{"compound": "(NH4)2MoO4", "space_group": "C2/m", "method": "r2SCAN+rVV10", "energy offset between the first and second valence bands [eV]": 0.07}